Simulation summary

## FePd3 (P63/mmc), neutral B interstitial, 24-atom cell
GGA-PBEsol results
DOS near EF (about ±0.4 eV): 0.808 states/eV per atom
degree of spin polarisation around EF: -53.03 %
total spin magnetic moment of the cell: 24.34 μB
largest on-site spin moment: 3.271 μB

## InGa3As4 (Pm), neutral As-on-In antisite, 32-atom cell, from the pure elements
HSE06 results
remark: doubtful: it includes the strain energy of another functional's geometry
E_f: 1.99 eV

## wolframite-type indium vanadate (P2/c, #13), Bi_{In} defect, 1-in-4 replacement
r²SCAN+rVV10 results
substitutional energy: 1.43 eV

## MnCo4Ni4 (I4/mmm, #139), (100)-oriented surface, 3.7-Å-thick slab
GGA-PBEsol results
surface energy σ: 2.74 J/m2

## ZrTaSeTe3 (P3m1, #156), neutral Ta_{Zr} defect, 24-atom supercell
r²SCAN+D3(BJ) results
DOS near EF (about ±0.4 eV): 0.469 states/eV per atom

## ZrTa2C3 (C2/c, #15)
TM results
DOS near EF (about ±0.4 eV): 0.286 states/eV per atom

## Zr4InGeN2 (P-6m2, #187), neutral v_{N} defect, 32-atom supercell
r²SCAN results
DOS near EF (about ±0.4 eV): 0.478 states/eV per atom

## Pd3Al (P4/mbm, #127), Ga_{Al} defect, 1-in-8 replacement
HSE06 results
DOS near EF (about ±0.4 eV): 0.323 states/eV per atom

## KMg2Cd2As3 (R-3m, #166), (11-20)-oriented surface, 4.4-Å-thick slab
HSE06 results
ionisation energy: 4.65 eV

## La9Co2NiBi3 (P-3m1)
MACE-MPA-0 (machine-learned potential) results
bulk modulus B: 40 GPa

## YScAgCu (P4mm, #99), neutral v_{Sc} defect, 32-atom supercell
r²SCAN results
average outward relaxation of the first-neighbor shell around the defect: 0.089 angstrom
maximum atomic displacement in the host lattice: 2.521 angstrom

## YScCSe (P6_3mc, #186), (11-20)-oriented surface, 7.2-Å-thick slab
r²SCAN results
mean nearest-neighbour distance: 2.321 angstrom
film thickness measured between the outermost atomic centers: 6.227 angstrom
shortest interatomic contact: 2.107 angstrom

## A15 Ta3Au
r²SCAN+SOC results
remark: doubtful: the average over energy may be far from the value at the Fermi level itself, and can even change the other way
DOS near EF (about ±0.4 eV): 1.019 states/eV per atom

## NiBi2F8, Pb_{Bi} defect in a sheet, 1-in-6 replacement
r²SCAN results
remark: not the ground state
total spin magnetic moment of the cell: 7 μB
largest on-site spin moment: 1.810 μB

## Hf3Zr3CN5 (Pmm2, #25), neutral O_{i} defect, 24-atom supercell, elemental reference states
r²SCAN results
E_f: -0.28 eV

## trimanganese silicide (Mn3Si) (Pmmn, #59)
PBEsol+DMFT results
largest long-lived d-shell local moment in the paramagnetic state: 1.103 μB
maximum instantaneous local moment of a d shell: 2.237 μB
quasiparticle mass enhancement 1/Z: 2.218

## Ca2LaCu (P4mm, #99)
GGA-PBEsol results
bulk modulus B: 27 GPa

## aluminum vanadate (AlVO4) (Pnc2, #30), neutral Va_{V} defect, 24-atom supercell
DD-RSH-CAM results
calculated largest eigenvalue gap in the neighborhood of the Fermi level: 2.606 eV
calculated energy gap between occupied and unoccupied states: 2.606 eV
total spin magnetic moment of the cell: 5 μB
largest on-site spin moment: 0.805 μB

## CsUAuSe3 (Cmcm), (110) surface, 8.0 Å film
r²SCAN+SOC results
electron affinity χ: 3.91 eV

## ScGa2AlN4 (Ama2, #40)
r²SCAN results
calculated band-gap energy: 3.39 eV

## Co2Pd2Ni3 (R3m)
r²SCAN results
net magnetization: 0.97 μB/atom

## Ta6Cr5Mn (Immm, #71), (001)-oriented surface, 19.4-Å-thick slab
r²SCAN+rVV10 results
surface energy σ: 3.43 J/m2

## calcium titanate-type magnesium aluminate, Ni_{Mg} defect, 1-in-6 replacement
LDA results
remark: doubtful: it includes the strain energy of another functional's geometry
substitutional energy: 4.81 eV

## Ba2IrAgN (P4/mmm, #123), neutral v_{N} defect, 30-atom supercell, elemental reference states
HSE06 results
remark: doubtful: it includes the strain energy of another functional's geometry
E_f: 3.72 eV